oxygen vacancy near the HfO₂/GaN(0001) interface, 1.5 Å into the amorphous HfO2 from interface 2, the N face, (000-1), of GaN against HfO2, total charge +1, reaction: H in the O vacancy → the vacancy + H on a nearby anion
functional: r²SCAN
remark: one path at one site in one model; only H's modes are counted; not checked against measurements
zero-point energy contribution to the forward reaction barrier for hydrogen (¹H): -0.057 eV
zero-point energy correction to the forward activation energy, with deuterium: -0.040 eV
ZPE(transition state) − ZPE(final state) for hydrogen: -0.152 eV
ΔZPE of the reverse barrier with deuterium: -0.107 eV
ZPE correction to ΔE_rxn with ordinary hydrogen (protium): 0.095 eV
ZPE correction to ΔE_rxn with D in place of H: 0.067 eV

elementary step MoF₆* → MoF₅* + F* on F-covered Mo(321) with 10.8 preadsorbed F atoms per nm², A = 1.11 nm²
functional: harmonic transition-state theory on RPBE//rev-vdW-DF2
remark: it may split as it lands; may be too fast, as any rise to the separated fragments isn't counted; the reactant is unbound in this method, so this means little
decadic logarithm of the forward rate coefficient in s⁻¹ at 200 °C: 11.1
decadic logarithm of the forward rate coefficient in s⁻¹ at 300 °C: 11.3
decadic logarithm of the forward rate coefficient in s⁻¹ at 400 °C: 11.4

perovskite phase of SrTiO₃, (110) film, 0% epitaxial strain, R3c structure, pseudocubic cell with a ≤ b
functional: GGA-PBEsol
remark: the same calculation in r2SCAN+rVV10 missed its lab check; functionals disagree on how polar it is; the cell is polar, so this may be a frozen ferroelectric's response; its symmetry isn't settled; r2SCAN+rVV10 missed a lab check of how strain shifts anatase's soft mode; omits the quantum motion that keeps real SrTiO3 non-polar
soft-mode frequency along the b axis: 27 1/cm
ratio of the soft-mode dielectric strength to the ionic permittivity along a: 0.30
fraction of the b-axis ionic permittivity due to the soft mode: 0.30

zinc-blende ZnSe (space group F-43m), vacancy of Zn, in its lowest form at each charge
functional: r²SCAN
remark: not checked against measurements
defect relaxation volume for q = 0: -0.4 Å³
min. slope of formation energy vs. (001) biaxial tensile strain across orientational variants of the defect, charge 0: -33 meV/%
(dE_f/dε_∥)_max over orientations, (001) biaxial strain, tension positive, q = 0: 71 meV/%
minimum ∂E_form/∂ε over orientations, uniaxial tension along [110] with lateral relaxation, charge state 0: -17 meV/%
strain sensitivity of the defect formation energy under [110] uniaxial tensile stress, signed maximum over orientations (q = 0): 64 meV/%